{"formula": "barium bismuth iron oxide Ba2BiFeO6", "sg": "Fm-3m, cubic", "xc": "r2SCAN+U", "average Ba vibrational frequency ω_av [1/cm]": 106, "average Bi vibrational frequency ω_av [1/cm]": 164, "average Fe vibrational frequency ω_av [1/cm]": 229, "average O vibrational frequency ω_av [1/cm]": 335}
{"formula": "GaPO3S", "sg": "P1, triclinic", "xc": "r²SCAN", "average Ga vibrational frequency ω_av [1/cm]": 228, "average P vibrational frequency ω_av [1/cm]": 594, "average O vibrational frequency ω_av [1/cm]": 518, "average S vibrational frequency ω_av [1/cm]": 273}
{"formula": "Ca3Cu2Zn2P4", "sg": "P-3m1", "xc": "r²SCAN", "⟨ω_ph⟩ [1/cm]": 197, "equivalent Debye temperature for the first phonon frequency moment [K]": 378, "width of the widest forbidden frequency range between phonon bands [1/cm]": 0, "vibrational zero-point energy [meV/atom]": 36.6, "isochoric specific heat capacity (298 K) [J/(g K)]": 0.502}
{"formula": "YHf3N4", "sg": "P63/mmc", "xc": "r²SCAN", "average Y vibrational frequency ω_av [1/cm]": 202, "average Hf vibrational frequency ω_av [1/cm]": 137, "average N vibrational frequency ω_av [1/cm]": 482}
{"formula": "CuHgSeCl", "sg": "Pbam, orthorhombic", "xc": "r²SCAN", "average Cu vibrational frequency ω_av [1/cm]": 117, "average Hg vibrational frequency ω_av [1/cm]": 68, "average Se vibrational frequency ω_av [1/cm]": 168, "average Cl vibrational frequency ω_av [1/cm]": 136}
{"formula": "La2ZnVO6", "sg": "P21/c", "xc": "r2SCAN+U", "average La vibrational frequency ω_av [1/cm]": 126, "average Zn vibrational frequency ω_av [1/cm]": 181, "average V vibrational frequency ω_av [1/cm]": 314, "average O vibrational frequency ω_av [1/cm]": 381}
{"formula": "CuMg(SeO4)2", "sg": "P21/c", "xc": "r²SCAN", "average Cu vibrational frequency ω_av [1/cm]": 194, "average Mg vibrational frequency ω_av [1/cm]": 306, "average Se vibrational frequency ω_av [1/cm]": 342, "average O vibrational frequency ω_av [1/cm]": 464}
{"formula": "Y5Ir2O12", "sg": "C2/m", "xc": "r²SCAN", "⟨ω_ph⟩ [1/cm]": 334, "equivalent Debye temperature for the first phonon frequency moment [K]": 642, "width of the widest forbidden frequency range between phonon bands [1/cm]": 0, "vibrational zero-point energy [meV/atom]": 62.2, "isochoric specific heat capacity (298 K) [J/(g K)]": 0.366}
{"formula": "Bi2GeO5", "sg": "Cmc2_1, orthorhombic", "xc": "r²SCAN", "average Bi vibrational frequency ω_av [1/cm]": 105, "average Ge vibrational frequency ω_av [1/cm]": 290, "average O vibrational frequency ω_av [1/cm]": 403}
{"formula": "C5H8F4N2O", "sg": "C2/c, monoclinic", "xc": "r2SCAN+rVV10", "average C vibrational frequency ω_av [1/cm]": 855, "average H vibrational frequency ω_av [1/cm]": 1706, "average O vibrational frequency ω_av [1/cm]": 486, "average N vibrational frequency ω_av [1/cm]": 684, "average F vibrational frequency ω_av [1/cm]": 304}
{"formula": "LaYO3 (lanthanum yttrium oxide)", "sg": "P2_1/m, monoclinic", "xc": "r²SCAN", "average La vibrational frequency ω_av [1/cm]": 137, "average Y vibrational frequency ω_av [1/cm]": 208, "average O vibrational frequency ω_av [1/cm]": 372}
{"formula": "K2Sc2SnS6", "sg": "C2/m", "xc": "r2SCAN+rVV10", "average K vibrational frequency ω_av [1/cm]": 121, "average Sc vibrational frequency ω_av [1/cm]": 206, "average Sn vibrational frequency ω_av [1/cm]": 133, "average S vibrational frequency ω_av [1/cm]": 234}
{"formula": "thallium lutetium selenide TlLuSe2", "sg": "R-3m, rhombohedral", "xc": "r2SCAN+rVV10", "average Tl vibrational frequency ω_av [1/cm]": 44, "average Lu vibrational frequency ω_av [1/cm]": 99, "average Se vibrational frequency ω_av [1/cm]": 135}
{"formula": "Na2Ti6O13 (sodium hexatitanate)", "sg": "C2/m, monoclinic", "xc": "r²SCAN", "average Na vibrational frequency ω_av [1/cm]": 109, "average Ti vibrational frequency ω_av [1/cm]": 326, "average O vibrational frequency ω_av [1/cm]": 430}
{"formula": "CoCrSe2", "sg": "Pmm2", "xc": "r2SCAN+rVV10", "average Co vibrational frequency ω_av [1/cm]": 176, "average Cr vibrational frequency ω_av [1/cm]": 227, "average Se vibrational frequency ω_av [1/cm]": 150}
{"formula": "Ba2MnNbO6", "sg": "I4/mmm", "xc": "r2SCAN+U", "average Ba vibrational frequency ω_av [1/cm]": 112, "average Mn vibrational frequency ω_av [1/cm]": 264, "average Nb vibrational frequency ω_av [1/cm]": 249, "average O vibrational frequency ω_av [1/cm]": 384}
{"formula": "CaIrO3-type magnesium metagermanate", "xc": "r²SCAN", "average Mg vibrational frequency ω_av [1/cm]": 270, "average Ge vibrational frequency ω_av [1/cm]": 286, "average O vibrational frequency ω_av [1/cm]": 492}
{"formula": "alpha-nickel molybdate", "xc": "r2SCAN+U", "average Ni vibrational frequency ω_av [1/cm]": 226, "average Mo vibrational frequency ω_av [1/cm]": 291, "average O vibrational frequency ω_av [1/cm]": 457}
{"formula": "palmierite-type barium phosphate", "xc": "r²SCAN", "average Ba vibrational frequency ω_av [1/cm]": 102, "average P vibrational frequency ω_av [1/cm]": 632, "average O vibrational frequency ω_av [1/cm]": 470}
{"formula": "AgMnSnS4", "sg": "Imma", "xc": "r²SCAN", "⟨ω_ph⟩ [1/cm]": 195, "equivalent Debye temperature for the first phonon frequency moment [K]": 375, "width of the widest forbidden frequency range between phonon bands [1/cm]": 0, "vibrational zero-point energy [meV/atom]": 36.3, "isochoric specific heat capacity (298 K) [J/(g K)]": 0.390}
{"formula": "magnesium vanadium fluoride Mg2VF6", "sg": "P4_2/mnm, tetragonal", "xc": "r2SCAN+U", "average Mg vibrational frequency ω_av [1/cm]": 345, "average V vibrational frequency ω_av [1/cm]": 269, "average F vibrational frequency ω_av [1/cm]": 310}
{"formula": "lithium gadolinium antimonide Li3GdSb2", "sg": "P-3m1, trigonal", "xc": "r²SCAN", "average Li vibrational frequency ω_av [1/cm]": 300, "average Gd vibrational frequency ω_av [1/cm]": 90, "average Sb vibrational frequency ω_av [1/cm]": 104}
{"formula": "HgAsP", "sg": "R3m, rhombohedral", "xc": "r2SCAN+rVV10", "average Hg vibrational frequency ω_av [1/cm]": 28, "average As vibrational frequency ω_av [1/cm]": 163, "average P vibrational frequency ω_av [1/cm]": 280}
{"formula": "linnaeite (tricobalt tetrasulfide)", "xc": "r²SCAN", "average Co vibrational frequency ω_av [1/cm]": 235, "average S vibrational frequency ω_av [1/cm]": 304}
{"formula": "HfS3 (hafnium trisulfide)", "sg": "P2_1/m, monoclinic", "xc": "r2SCAN+rVV10", "average Hf vibrational frequency ω_av [1/cm]": 133, "average S vibrational frequency ω_av [1/cm]": 263}
{"formula": "CuAl3Se5", "sg": "P1", "xc": "r²SCAN", "average Cu vibrational frequency ω_av [1/cm]": 113, "average Al vibrational frequency ω_av [1/cm]": 308, "average Se vibrational frequency ω_av [1/cm]": 152}
{"formula": "Sr6GeO8", "sg": "Fm-3m", "xc": "r²SCAN", "average Sr vibrational frequency ω_av [1/cm]": 146, "average Ge vibrational frequency ω_av [1/cm]": 224, "average O vibrational frequency ω_av [1/cm]": 347}
{"formula": "Ca6MoO8", "sg": "I4/mmm", "xc": "r2SCAN+U", "average Ca vibrational frequency ω_av [1/cm]": 236, "average Mo vibrational frequency ω_av [1/cm]": 236, "average O vibrational frequency ω_av [1/cm]": 383}
{"formula": "Zn(N3)2", "sg": "C2", "xc": "r²SCAN", "average Zn vibrational frequency ω_av [1/cm]": 171, "average N vibrational frequency ω_av [1/cm]": 650}
{"formula": "barium strontium magnesium antimonide BaSrMgSb2", "sg": "Cmc2_1, orthorhombic", "xc": "r2SCAN+rVV10", "average Ba vibrational frequency ω_av [1/cm]": 74, "average Sr vibrational frequency ω_av [1/cm]": 112, "average Mg vibrational frequency ω_av [1/cm]": 208, "average Sb vibrational frequency ω_av [1/cm]": 98}
{"formula": "NiSiSe3", "sg": "C2/m, monoclinic", "xc": "r2SCAN+rVV10", "average Ni vibrational frequency ω_av [1/cm]": 202, "average Si vibrational frequency ω_av [1/cm]": 363, "average Se vibrational frequency ω_av [1/cm]": 159}
{"formula": "La2MnTiO6", "sg": "P21/c", "xc": "r2SCAN+U", "average La vibrational frequency ω_av [1/cm]": 126, "average Mn vibrational frequency ω_av [1/cm]": 205, "average Ti vibrational frequency ω_av [1/cm]": 313, "average O vibrational frequency ω_av [1/cm]": 376}